Computed values

BaPt<sub>2</sub>Bi<sub>2</sub> (space group P2<sub>1</sub>/m, monoclinic) was studied in r2SCAN+rVV10, where its bandwidth of hyperbolic dispersion equals 0.00 eV, its CIELAB chroma C*<sub>ab</sub> equals 6, its lightness L* equals 72, its CIE a* equals 4, its color coordinate b* equals 4 and its lowest plasma energy ħω_p over all polarisations equals 2.52 eV.

Mg<sub>3</sub>Hg (space group I4/mmm, tetragonal) was studied in DFT (r2SCAN), where its bandwidth of hyperbolic dispersion equals 0.00 eV, its CIELAB chroma C*<sub>ab</sub> equals 1, its lightness L* equals 94, its CIE a* equals 0.00, its color coordinate b* equals 0.00 and its lowest plasma energy ħω_p over all polarisations equals 7.91 eV.